## a free-standing (111) film of 5 cation layers cut from polar orthorhombic (Pca21) HfO2, polar axis c, at -3% biaxial strain, with 1 × (OH⁻ added on the positive face and H⁺ added on the negative face) per 42 Å² cell
r2SCAN+rVV10 results
remark: not checked against measurements
in-plane stress along the 6.89 Å cell edge in the bulk crystal at the same strain (tensile positive): -13.88 GPa
σyy of the identically strained bulk (in-plane y ⊥ 6.89 Å lattice vector, tensile > 0): -15.97 GPa
bulk shear stress magnitude τ at the same strain (in-plane, along the 6.89 Å cell edge): 1.22 GPa
surface stress component parallel to the 6.89 Å lattice vector (positive = tensile): 6.23 N/m
tension-positive surface stress at right angles to the cell's 6.89 Å side: 3.19 N/m
abs. shear surface stress (along the 6.89 Å cell axis): 0.00 N/m